First-principles data

Calculations on the 121Sb Mössbauer spectrum of CsSbSe2 in P21/c with r2SCAN+rVV10 yield a δ(Sb) relative to InSb of -4.30 mm/s, an e²qQ for Sb of 9.98 mm/s, an electric field gradient V_zz at Sb of -22.8 ×10²¹ V/m² and a η of the EFG at Sb of 0.73.

With r2SCAN+rVV10, we obtain for the 121Sb Mössbauer parameters of chalcostibite copper antimony disulfide a δ(Sb) relative to InSb of -5.18 mm/s, an e²qQ for Sb of 10.72 mm/s, an electric field gradient V_zz at Sb of -24.5 ×10²¹ V/m² and a η of the EFG at Sb of 0.11.

With r2SCAN+rVV10, we obtain for the 121Sb Mössbauer parameters of CuKRb4Sb2 in R-3m, No. 166 a δ(Sb) relative to InSb of 1.09 mm/s, an e²qQ for Sb of -0.05 mm/s, an electric field gradient V_zz at Sb of 0.104 ×10²¹ V/m² and a η of the EFG at Sb of 0.00.

With DFT (r2SCAN), we obtain for the 121Sb Mössbauer parameters of AmOSbZn in P4/nmm, No. 129 a δ(Sb) relative to InSb of 0.10 mm/s, an e²qQ for Sb of 1.74 mm/s, an electric field gradient V_zz at Sb of -3.96 ×10²¹ V/m² and a η of the EFG at Sb of 0.00.

Calculations on the 121Sb Mössbauer parameters of Li7O6Sb in R3, No. 146 with DFT (r2SCAN) yield a δ(Sb) relative to InSb of 8.03 mm/s, an e²qQ for Sb of 0.53 mm/s, an electric field gradient V_zz at Sb of -1.21 ×10²¹ V/m² and a η of the EFG at Sb of 0.00.

Calculations on the 121Sb Mössbauer spectrum of Sb(CH3)(N3)2 in P-1 with r2SCAN+rVV10 yield a δ(Sb) relative to InSb of -4.97 mm/s, an e²qQ for Sb of 31.53 mm/s, an electric field gradient V_zz at Sb of -71.9 ×10²¹ V/m² and a η of the EFG at Sb of 0.20.

Calculations on the 121Sb Mössbauer parameters of AgK2S4Sb in Pnn2, No. 34 with r2SCAN+rVV10 yield a δ(Sb) relative to InSb of 2.36 mm/s, an e²qQ for Sb of -0.86 mm/s, an electric field gradient V_zz at Sb of 1.97 ×10²¹ V/m² and a η of the EFG at Sb of 0.65.

Calculations on the 121Sb Mössbauer spectrum of Rb4Au2SbP in Amm2 with r2SCAN+rVV10 yield a δ(Sb) relative to InSb of 1.23 mm/s, an e²qQ for Sb of 6.05 mm/s, an electric field gradient V_zz at Sb of -13.8 ×10²¹ V/m² and a η of the EFG at Sb of 0.34.

With DFT (r2SCAN), we obtain for the 121Sb Mössbauer parameters of CaOSb2Ti2 in P4/mmm, No. 123 a δ(Sb) relative to InSb of 0.64 mm/s and a η of the EFG at Sb of 0.00.

Calculations on the 121Sb Mössbauer parameters of ordered InSb0.25As0.75 in P-43m, No. 215 with r2SCAN+rVV10 yield a δ(Sb) relative to InSb of 0.71 mm/s and an e²qQ for Sb of 0.00 mm/s.

With r2SCAN+rVV10, we obtain for the 121Sb Mössbauer parameters of Cs2HgRb2Sb2 in R-3m, No. 166 a δ(Sb) relative to InSb of 0.39 mm/s, an e²qQ for Sb of -9.75 mm/s, an electric field gradient V_zz at Sb of 22.2 ×10²¹ V/m² and a η of the EFG at Sb of 0.00.

With DFT (r2SCAN), we obtain for the 121Sb Mössbauer parameters of CuS5SbSr2 in Cmc2_1, No. 36 a δ(Sb) relative to InSb of -1.05 mm/s, an e²qQ for Sb of 3.88 mm/s, an electric field gradient V_zz at Sb of -8.86 ×10²¹ V/m² and a η of the EFG at Sb of 0.24.

With DFT (r2SCAN), we obtain for the 121Sb Mössbauer parameters of Cu3Li2O8Sb in R-3, No. 148 a δ(Sb) relative to InSb of 7.65 mm/s, an e²qQ for Sb of 0.78 mm/s, an electric field gradient V_zz at Sb of -1.77 ×10²¹ V/m² and a η of the EFG at Sb of 0.00.

Calculations on the 121Sb Mössbauer parameters of Br4KSb in C2/c, No. 15 with r2SCAN+rVV10 yield a δ(Sb) relative to InSb of -9.49 mm/s, an e²qQ for Sb of 0.81 mm/s, an electric field gradient V_zz at Sb of 1.84 ×10²¹ V/m² and a η of the EFG at Sb of 0.99.

Calculations on the 121Sb Mössbauer spectrum of CaInSb in Cmcm with r2SCAN+rVV10 yield a δ(Sb) relative to InSb of 1.01 mm/s, an e²qQ for Sb of 7.06 mm/s, an electric field gradient V_zz at Sb of -16.1 ×10²¹ V/m² and a η of the EFG at Sb of 0.13.

With r2SCAN+rVV10, we obtain for the 121Sb Mössbauer parameters of BaLiSb in P6_3/mmc, No. 194 a δ(Sb) relative to InSb of 1.53 mm/s, an e²qQ for Sb of -0.51 mm/s, an electric field gradient V_zz at Sb of 1.16 ×10²¹ V/m² and a η of the EFG at Sb of 0.00.